Simulation summary

Calculations on the reaction O-H* + MoCp2H2 → O-MoH(C5H5)2* + H2 (MoCp2H2 = bis(cyclopentadienyl)dihydridomolybdenum) on amorphous Al2O3 with 7.2 OH per nm² (1.11 nm² cell) with r2SCAN+rVV10 (remark: one patch of a glass that a learned potential made; the slab has a lower form) yield a TS imaginary frequency (lower bound) of 1057 cm-1.
With r2SCAN+rVV10, we obtain for the band of the skeletal bend at N bonded to two C and Hf (mixed with the skeletal bend at Hf bonded to three N and Si; the higher in wavenumber of 2 such; 2 modes per cell) at the reacting site after the step Si-H* + Hf(NEtMe)4 → Si-Hf(NEtMe)3* + HNEtMe on Si(100)-(2×1), with one H on each dimer atom (1.2 nm² cell) (remark: the product may have lower forms) a relative contribution of the named vibration to the band of 44 %.
Calculations on a C atom (in C6H17HfN2O; bonded to 3 H and N; 3.9 Å above the adsorbate-free surface's top heavy atom) of the adsorbed product of the step O-Hf(NEtMe)3* + H2O → O-Hf(NEtMe)2(OH)* + HNEtMe (earlier: Hf(NEtMe)4 binds at O-H and loses NEtMe as HNEtMe) on (101)-oriented α-cristobalite SiO2 with a single-silanol surface concentration of 4.9 × 10¹⁴ cm⁻² (coverage 0.61 per nm²) with HSE06 ΔSCF on r2SCAN+rVV10 geometries (remark: its lab check passed, but had no case like this; the product may have lower forms) yield a C 1s binding energy (referenced to the vacuum level of the adsorbate-free surface, calibrated to one measured line) of 290.64 eV.
With optB88-vdW//rev-vdW-DF2, we obtain for Mo(cyclo[C(CHCH3)CHCHCHCHCH])(PhEt) adsorbed on Mo(110) precovered with 4.6 CN per nm² (1.75 nm² cell, PhEt: ethylbenzene) (remark: the same calculation in rev-vdW-DF2 missed its lab check on clean surfaces; it binds differently on the clean surface) an E_ads − E_ads(clean surface), positive if weaker of 2.99 eV.
With r²SCAN, we obtain for an In atom (neighbours O at 2.01, 2.07, 2.09 and 2.17 Å; nearest metal Ga at 3.34 Å; 3.97 Å from the defect) at interstitial H (charge 0; as H on metal; nearest metals Zn at 1.8 Å, Zn at 2.7 Å, Ga at 3.0 Å, Ga at 3.3 Å and Ga at 3.3 Å) in amorphous InGaZnO4 (remark: a learned potential made the glass; this method's Ga and In couplings were 30 to 70% too small in two measured radicals; the isotropic part lacks core polarization; this form is never the stable one in HSE06) a ¹¹⁵In isotropic hyperfine coupling constant of -10.1 MHz, a weakest principal hyperfine coupling to the indium-115 nucleus of -8.2 MHz, a principal value of A(¹¹⁵In) with the second-largest magnitude of -10.8 MHz and a ¹¹⁵In A-tensor principal value (largest by absolute value) of -11.3 MHz.
Calculations on a Zn atom (bonded to 4 O; to 5 O without the defect; 2.32 Å from the defect) at an O vacancy (charge +2; the missing O was bonded to 2 In, 1 Ga and 1 Zn; nearest metals In at 2.0 Å, Zn at 2.3 Å, Ga at 2.3 Å, In at 2.7 Å and In at 3.4 Å) in amorphous In-Ga-Zn-O (In:Ga:Zn = 4:2:3) with HSE06 on r2SCAN geometries (remark: such values missed their lab check; a learned potential made the glass; the structure isn't a minimum in HSE06) yield a C_Q(⁶⁷Zn) of 32.0 MHz.
With LAK with a full core hole on r2SCAN geometries, we obtain for an O atom (of a hydroxyl; neighbours In at 2.12 Å (which has 5 O), In at 2.31 Å (6 O); H at 0.979 Å; 0.98 Å from the defect) at interstitial H (charge +1; as a hydroxyl; nearest metals In at 2.5 Å, Ga at 2.6 Å, In at 2.7 Å, In at 2.7 Å and In at 2.8 Å) in amorphous In-Ga-Zn-O (In:Ga:Zn = 3:1:1) (1 eV broadening, energy scale calibrated to ZnO's measured peak) (remark: such values missed their lab check; a learned potential made the glass) an oxygen K-edge XAS onset (0.25 Mb cross-section threshold) of 532.88 eV, a centroid energy of the O K-edge absorption spectrum between 528 and 548 eV of 539.00 eV, an energy of the 1st of 3 peaks in the oxygen K-edge X-ray absorption spectrum of 535.2 eV, an O K-edge NEXAFS peak energy (2nd peak out of 3) of 538.1 eV and an O K-edge absorption peak energy (3rd of 3 peaks) of 542.7 eV.
Calculations on SrZn5 in Pnma (r2SCAN structure, axes b < c < a) with r2SCAN with spin–orbit coupling yield a Fermi velocity averaged over the Fermi surface of 5.70 ×10⁵ m/s.
Calculations on a Si vacancy near the interface of HfO2/SiO2 on Si0.75Ge0.25(001) strained to Si (7.3 Å into the Si0.75Ge0.25 from interface 1, the upper (001) face of Si0.75Ge0.25 against SiO2, at a site bonded to 2 Ge + 2 Si, Fermi level at the VBM of Si0.75Ge0.25, against Si) with HSE06 (remark: one site in one model; not converged with the cell's size; not checked against measurements) yield an E^f (q = 0) of 3.48 eV, an E^f (q = -1) of 3.84 eV and an E^f (q = -2) of 4.56 eV.
Calculations on Ru diffusion via vacancies in V2N in P-31m (on V's site, paired with a vacancy of V, rich limits set by the pure elements or spontaneous vacancies, ignoring other compounds) with optB86b-vdW on r2SCAN geometries (remark: the same calculation in r2SCAN missed its lab check; a lower path may be missing; diffusion in real samples may be far faster) yield an activation energy of diffusion with equilibrium vacancies, V-rich of 5.12 eV and an activation energy of diffusion with equilibrium vacancies, N-rich of 3.48 eV.
With DD-r2SCAN, we obtain for Os on the Hf site in monoclinic HfO2 (net spin 2 μB at charge +2 and 3 μB at charge +1) a charge-state transition level (1+/2+) referenced to the VBM of 1.59 eV and a charge-state transition level (1+/2+) under the CBM of 4.99 eV.
Calculations on bis(cyclopentadienyl)dimethylhafnium adsorbed on a full inhibitor layer of ethanol (bound by EtOH → C2H5O* + ½ H2; 6.7 per nm²) on bare W(110) surface (1.48 nm² cell) with r2SCAN+rVV10 yield a shortest intermolecular H···H contact (molecule to inhibitor) of 2.14 Å, a vertical distance of the precursor's Hf above the undisturbed layer's highest heavy atom of 3.5 Å and a net molecular charge in the adsorbed state (Bader partitioning) of 0.00 e.
Calculations on the gas-phase dissociative ionization e⁻ + SbHCl2 → SbHCl⁺ + Cl + 2 e⁻ with r2SCAN-D4//ωB97X-D3(BJ) (remark: not checked against measurements) yield a thermochemical reaction threshold ΔE(0 K) of 11.87 eV.
With ωB97M-V//ωB97X-D3(BJ), we obtain for the gas-phase dissociative ionization e⁻ + SiF3(acac) → SiF3 + acac⁺ (rearranged) + 2 e⁻ (acac: acetylacetonato) (remark: not checked against measurements) a thermochemical reaction threshold ΔE(0 K) of 13.12 eV.
With optB88-vdW//rev-vdW-DF2, we obtain for the dissociation step *CCHCHCHC → *CHCHCHC + *C on the (10-11) facet of Ru (remark: not checked against measurements) a reaction energy with each species adsorbed separately of -0.32 eV.
With r2SCAN with HSE06 band edges, we obtain for interstitial Mo in CuAu-ordered Ga0.5Al0.5As (an ordered alloy) (remark: a lower state may be missing; such peaks were too low in GaN) a free-to-bound emission peak (radiative electron capture, initial q = +1) of 0.85 eV.
With HSE06 on r2SCAN geometries, we obtain for crystalline InGaZnO4 (R3m) at a substitutional Ge doping level of 1.4×10²¹/cm³ (In-site fraction 11.1%) (crystal with Ga and Zn in separate layers, periodic array of neutral dopants, at the undoped r2SCAN lattice, no spin-orbit coupling) (remark: not checked against measurements) an E_F − E_CBM of 1.369 eV.
With scalar-relativistic CCSD(T), we obtain for a free pair of neutral potassium and rhenium atoms (lowest electronic state found, head-on collision, by centre-of-mass energy) (remark: not checked against measurements; lacks spin-orbit coupling, which matters here) a minimum internuclear distance at a collision energy of 3 eV of 2.058 Å, a minimum internuclear distance at a collision energy of 10 eV of 1.661 Å, a minimum internuclear distance at a collision energy of 30 eV of 1.380 Å and a minimum internuclear distance at a collision energy of 100 eV of 1.082 Å.
Calculations on atomic Cl adsorbed on Al-terminated θ-CuAl2(001) precovered with 15.7 Al per nm² (1.46 nm² cell) with optB88-vdW//rev-vdW-DF2 (remark: the same calculation in rev-vdW-DF2 missed its lab check on clean surfaces; the surface itself rearranges) yield an adsorption energy E_ads (negative = bound) of -3.88 eV and an E_ads − E_ads(clean surface), positive if weaker of 0.06 eV.
Calculations on CaCu2Sn2 in C2/m (r2SCAN structure, axes b < c < a) with PBEsol yield a Fermi velocity averaged over the Fermi surface of 8.08 ×10⁵ m/s.
Calculations on the gas-phase oxidative-addition pathway from MoI4 + NH3 to MoH(NH2)I4 with PW6B95-D3(BJ)//ωB97X-D3(BJ) (remark: the same calculation in ωB97M-V missed its lab check on activation energies) yield a H(TS) − H(separated reactants) at 298 K on the singlet (S = 0) surface of 152.4 kJ/mol.
Calculations on an unsupported 4-cation-layer slab model of the rutile (P42/mnm) GeO2 (110) surface (in-plane lattice relaxed, with areas as cut, bare) with r2SCAN+rVV10 (remark: not checked against measurements) yield an avg. bond length (cation layer no. 1 from the surface, top/bottom avg.) of 1.865 Å and an avg. bond length (cation layer no. 2 from the surface, top/bottom avg.) of 1.883 Å.
Calculations on the gas-phase formation of GeH3I and H2 from GeH4 and HI by protonolysis with transition-state theory with Eckart tunneling on PW6B95-D3(BJ)//ωB97X-D3(BJ) (remark: the same calculation in ωB97M-V missed its lab check on rates) yield a log₁₀ of the second-order rate constant (cm³ molecule⁻¹ s⁻¹) in the infinite-pressure limit at 100 °C of -33.7, a log₁₀ of the second-order rate constant (cm³ molecule⁻¹ s⁻¹) in the infinite-pressure limit at 200 °C of -29.1, a log₁₀ of the second-order rate constant (cm³ molecule⁻¹ s⁻¹) in the infinite-pressure limit at 300 °C of -25.9 and a log₁₀ of the second-order rate constant (cm³ molecule⁻¹ s⁻¹) in the infinite-pressure limit at 400 °C of -23.7.
Calculations on a full inhibitor layer of pinacolborane (bound by HBpin → BC6H12O2* + ½ H2) on bare Cu(111) surface (1.48 nm² cell, 2.7 molecules per nm²) with r2SCAN+rVV10 yield a mean B-Cu bond length to the surface of 2.24 Å, a mean O-Cu bond length to the surface of 2.20 Å, a mean fragment charge (Bader) for the largest adsorbed piece of a molecule of -0.20 e and a change in the cell's dipole moment from the uninhibited surface (positive if its positive end points outward) of 1.63 e Å.